First-principles data

According to r²SCAN, rhombohedral MgCoSb (R3̄m) has a nearest neighbours (Co–Sb) of 2.60 Å and a nearest neighbours (Mg–Co) of 2.64 Å. At the r2SCAN+rVV10 level, MgCdPo2 (R3m) shows a nearest neighbours (Mg–Po) of 2.87 Å and a nearest neighbours (Cd–Po) of 2.90 Å. At the r²SCAN level, monoclinic V₂Pd₅Pt₄ (P2/m) shows a nearest neighbours (V–Pd) of 2.53 Å, a nearest neighbours (V–Pt) of 2.58 Å and a nearest neighbours (Pd–Pd) of 2.71 Å. According to r²SCAN, Cu3SbSe4 (Pmn21) has a nearest neighbours (Cu–Se) of 2.39 Å and a nearest neighbours (Sb–Se) of 2.58 Å. At the r2SCAN+rVV10 level, monoclinic Na₂In₂SeS₃ (C2) shows a nearest neighbours (In–S) of 2.46 Å, a nearest neighbours (In–Se) of 2.58 Å and a nearest neighbours (Na–S) of 2.75 Å. At the r²SCAN level, monoclinic La₃B₂N₅ (P2₁/c) shows a nearest neighbours (B–N) of 1.42 Å and a nearest neighbours (La–N) of 2.43 Å. At the r²SCAN level, tetragonal ZrTiCo (P4/nmm) shows a nearest neighbours (Zr–Co) of 2.40 Å and a nearest neighbours (Ti–Co) of 2.44 Å. According to r²SCAN, LaRhIrAs2 (P4/nmm) has a nearest neighbours (Ir–As) of 2.46 Å, a nearest neighbours (Rh–As) of 2.55 Å and a nearest neighbours (La–As) of 3.24 Å. According to r2SCAN+rVV10, tetragonal Fr₃Sn₂Br₇ (I4/mmm) has a nearest neighbours (Sn–Br) of 2.89 Å and a nearest neighbours (Fr–Br) of 3.63 Å. At the r2SCAN+rVV10 level, monoclinic Rb₃LaHo₂Se₆ (C2/m) shows a nearest neighbours (Ho–Se) of 2.88 Å, a nearest neighbours (La–Se) of 3.00 Å and a nearest neighbours (Rb–Se) of 3.35 Å. According to r2SCAN+rVV10, C8H10K2O10 (P21/c) has a nearest neighbours (H–O) of 0.97 Å, a nearest neighbours (H–C) of 1.09 Å, a nearest neighbours (C–O) of 1.23 Å and a nearest neighbours (K–O) of 2.56 Å. At the r²SCAN level, orthorhombic BaPtAl (Pnma) shows a nearest neighbours (Pt–Al) of 2.47 Å and a nearest neighbours (Ba–Pt) of 3.35 Å. According to r2SCAN+U, triclinic Fr₃Pu₂Cl₈ (P1̄) has a nearest neighbours (Pu–Cl) of 2.75 Å and a nearest neighbours (Fr–Cl) of 3.47 Å. At the r²SCAN level, tetragonal MgCu₄Al₈ (I4/mmm) shows a nearest neighbours (Cu–Cu) of 2.52 Å, a nearest neighbours (Cu–Al) of 2.53 Å and a nearest neighbours (Mg–Al) of 3.03 Å. At the r²SCAN level, hexagonal La₅Sn₃P (P6₃/mcm) shows a nearest neighbours (La–P) of 2.93 Å and a nearest neighbours (La–Sn) of 3.36 Å. According to r²SCAN, tetragonal Ba₆In₂Ga (P4₂/mnm) has a nearest neighbours (Ba–Ga) of 3.35 Å and a nearest neighbours (Ba–In) of 3.74 Å. According to r²SCAN, triclinic Sr₂HIO₆ (P1) has a nearest neighbours (H–O) of 0.98 Å, a nearest neighbours (I–O) of 1.83 Å and a nearest neighbours (Sr–O) of 2.50 Å. At the r²SCAN level, cubic Gd₃Cu₃Sb₄ (I4̄3d) shows a nearest neighbours (Cu–Sb) of 2.67 Å and a nearest neighbours (Gd–Cu) of 2.94 Å. At the r²SCAN level, hexagonal TmRe₂ (P6₃/mmc) shows a nearest neighbours (Re–Re) of 2.61 Å and a nearest neighbours (Tm–Re) of 3.11 Å. According to r²SCAN, orthorhombic Ag₃Au₅ (Pmm2) has a nearest neighbours (Au–Au) of 2.88 Å, a nearest neighbours (Ag–Ag) of 2.89 Å and a nearest neighbours (Ag–Au) of 2.89 Å. At the r²SCAN level, orthorhombic AgPdPt₂O₆ (Cmmm) shows a nearest neighbours (Pd–O) of 1.99 Å, a nearest neighbours (Pt–O) of 2.01 Å and a nearest neighbours (Ag–O) of 2.30 Å. According to r²SCAN, tetragonal Ba₂MgCu₃As₄ (P4̄m2) has a nearest neighbours (Cu–As) of 2.52 Å, a nearest neighbours (Mg–As) of 2.67 Å and a nearest neighbours (Ba–As) of 3.37 Å. According to r²SCAN, hexagonal Mg₃RuPd₂Sn₃ (P6̄2m) has a nearest neighbours (Ru–Sn) of 2.71 Å, a nearest neighbours (Pd–Sn) of 2.75 Å and a nearest neighbours (Mg–Pd) of 2.89 Å. At the r²SCAN level, orthorhombic CuPtIrS₄ (Imma) shows a nearest neighbours (Cu–S) of 2.31 Å, a nearest neighbours (Ir–S) of 2.37 Å and a nearest neighbours (Pt–S) of 2.39 Å. At the r²SCAN level, orthorhombic ZrMoSi (Pnma) shows a nearest neighbours (Mo–Si) of 2.52 Å and a nearest neighbours (Zr–Si) of 2.75 Å. At the r2SCAN+rVV10 level, C14H15ClO2 (P21) shows a nearest neighbours (H–O) of 0.98 Å, a nearest neighbours (C–H) of 1.08 Å, a nearest neighbours (C–O) of 1.23 Å, a nearest neighbours (C–C) of 1.39 Å and a nearest neighbours (C–Cl) of 1.74 Å. At the r²SCAN level, orthorhombic La₅Sc₃ (Cmmm) shows a nearest neighbours (La–Sc) of 3.43 Å and a nearest neighbours (La–La) of 3.53 Å. At the r²SCAN level, wadeite-type K₂HfSi₃O₉ shows a nearest neighbours (Si–O) of 1.60 Å, a nearest neighbours (Hf–O) of 2.07 Å and a nearest neighbours (K–O) of 2.81 Å. According to r2SCAN+rVV10, triclinic Li₂C₂N₈·2H₂O (P1̄) has a nearest neighbours (O–H) of 0.99 Å, a nearest neighbours (N–N) of 1.31 Å, a nearest neighbours (C–N) of 1.34 Å and a nearest neighbours (Li–O) of 1.97 Å. According to r²SCAN, V3Ge (P4/mmm) has a nearest neighbours (V–Ge) of 2.61 Å and a nearest neighbours (V–V) of 2.61 Å. According to r2SCAN+rVV10, monoclinic C₁₀H₆N₈ (P2₁/c) has a nearest neighbours (C–H) of 1.08 Å, a nearest neighbours (N–N) of 1.31 Å and a nearest neighbours (C–N) of 1.33 Å. At the r²SCAN level, monoclinic Rh₃Sn₂Sb₂ (P2₁/c) shows a nearest neighbours (Rh–Sb) of 2.56 Å and a nearest neighbours (Rh–Sn) of 2.66 Å.